{"formula": "one cobalt atom on an unsupported 1H-phase MoTe2 monolayer with one tellurium vacancy on the upper side", "case": "at the site where it settles coming from above, 62 atoms per repeat unit of the sheet", "xc": "r2SCAN+rVV10", "HOMO level, with the atom-side vacuum level as zero [eV]": -5.02, "energy of the lowest unoccupied state referenced to the atom-side vacuum level [eV]": -4.22}
{"formula": "solid Pr(C2H12B2N)3 (C2H12B2N has SMILES [BH3-][N+]([BH3-])(C)C)", "case": "chain structure, P21/c, Z = 4 (primitive cell)", "xc": "rev-vdW-DF2", "ρ [g/cm³]": 1.254, "unit cell dimension along the unique axis [Å]": 10.777}
{"formula": "amorphous SiO2 film surface with an areal OH density of 4.1/nm²", "case": "tricarbonyl(trimethylenemethane)ruthenium adsorbed on a full inhibitor layer of trimethoxy(phenyl)silane (bound by SiPh(OMe)3 + H* → SiC8H11O2* + CH4O; 2.1 per nm²), less one molecule per cell,, 1.45 nm² periodic slab model", "xc": "r2SCAN+rVV10", "remark": "one patch of a glass that a learned potential made; the reference layer relaxed to a lower form; the slab has a lower form", "nearest-neighbor distance from the molecule's H to surface O [Å]": 2.55, "z-position of the precursor Ru relative to the top heavy atom of the undisturbed layer [Å]": -1.7, "sum of the Bader net atomic charges over the adsorbed molecule [e]": -0.02}
{"formula": "HfO2 in the tetragonal P42/nmc structure with Sr replacing 3.12% of the cations, charge-balanced by vacancies on 1.56% of the O sites", "case": "film constrained in plane to the (001) net of the polar phase, biaxially strained by -3%, own lowest-energy orientation, alloy modeled by one Hf31SrO63 SQS", "xc": "r2SCAN+rVV10", "remark": "not checked against measurements; the tetragonal cell is distorted, and is tetragonal only on average", "short lattice constant of the pseudocubic cell [Å]": 4.872, "intermediate pseudo-cubic cell parameter [Å]": 5.086, "longest pseudocubic lattice parameter [Å]": 5.249}
{"formula": "rutile SnO2", "sg": "P42/mnm", "case": "N on O's site next to a vacancy of O, charge +2, spin 1/2, about C2v symmetry, nucleus: O with 3 Sn at 2.04 to 2.11 Å, 2.85 Å from the atom with the most spin, mean of 4 alike", "xc": "r2SCAN on HSE06 geometries", "remark": "in a test radical the isotropic part was over 25% off the all-electron value", "isotropic hyperfine parameter a for ¹⁷O [MHz]": -2.01, "anisotropic ¹⁷O hyperfine coupling constant b (A∥ = a + 2b) [MHz]": -3.97}
{"formula": "YAl3N4", "sg": "Cm, monoclinic", "case": "Mo incorporated on the Al sublattice, ordered-alloy cell, site 2a, N coordination number 4, mean interatomic distance to these N atoms 1.95 Å", "xc": "DFT (r2SCAN)", "molybdenum Bader net charge at a total defect charge of +3 [e]": 2.25, "molybdenum Bader net charge at a total defect charge of +2 [e]": 2.01, "molybdenum Bader net charge at a total defect charge of +1 [e]": 1.77}
{"formula": "SiH2 adsorbed on the Pt(111) surface", "xc": "optB88-vdW//rev-vdW-DF2", "remark": "the same calculation in rev-vdW-DF2 missed its lab check", "formation energy relative to SiH4(g) and H2(g) [eV]": -1.78}
{"formula": "amorphous InGaZnO4 (cooled at 3 K/ps)", "case": "O atom (bonded to 2 Ga and 1 Zn; 2.88 Å from the defect) at interstitial H (charge +1; as a hydroxyl; nearest metals Ga at 2.3 Å, Ga at 2.7 Å, In at 2.8 Å, Zn at 2.9 Å and In at 3.0 Å)", "xc": "DFT (r2SCAN)", "remark": "such values missed their lab check; a learned potential made the glass; includes a lasting rearrangement of the glass; the sign means little, as η is near 1", "¹⁷O NMR quadrupolar coupling parameter C_Q [MHz]": 6.02, "electric field gradient asymmetry parameter": 0.91}
{"formula": "gaseous HfCl(OMe)2", "case": "name: chlorodimethoxohafnium", "xc": "binary-encounter-Bethe (BEB) theory on Hartree-Fock orbitals with an ωB97M-V threshold", "remark": "not checked against measurements; Hartree-Fock's electronic state may differ from DFT's", "Maxwell-averaged electron ionisation rate coefficient ⟨σv⟩ at Te = 2 eV [m³/s]": 8e-16, "Maxwell-averaged electron ionisation rate coefficient ⟨σv⟩ at Te = 3 eV [m³/s]": 4.4e-15, "Maxwell-averaged electron ionisation rate coefficient ⟨σv⟩ at Te = 5 eV [m³/s]": 2.3e-14, "Maxwell-averaged electron ionisation rate coefficient ⟨σv⟩ at Te = 10 eV [m³/s]": 1.1e-13}
{"formula": "tetragonal (P42/nmc) HfO2 with Sc on 6.25% of the cation sites, compensating vacancies on 1.56% of the O sites and uncompensated vacancies on 3.12% of the O sites", "case": "stress-free, one quasi-random Hf30Sc2O61 cell", "xc": "DFT (r2SCAN)", "remark": "the same calculation in r2SCAN+rVV10 missed its lab check; the tetragonal cell is distorted, and is tetragonal only on average", "energy relative to the polar orthorhombic Pca2_1 phase [meV per formula unit]": 37.8}
{"formula": "bare Cu2O(111)", "case": "ordered monolayer of the thiol C8H18S (R-SH → RS* + H*, R = octyl, H* on a surface anion), 3.23 molecules per nm², 1 per cell", "xc": "r2SCAN+rVV10 on rev-vdW-DF2 geometries", "remark": "not checked against measurements; a non-stoichiometric surface may be more stable; includes a rearrangement of the surface", "energy of reaction per attached molecule starting from the unfunctionalised substrate and the gas (negative if downhill) [eV]": -2.46}
{"formula": "*CH2CNCH → *CH2CNC + *H on RuAl(100) (Al-terminated)", "xc": "optB88-vdW//rev-vdW-DF2", "remark": "not checked against measurements", "surface reaction energy ΔE, each adsorbate in its own cell [eV]": 0.80}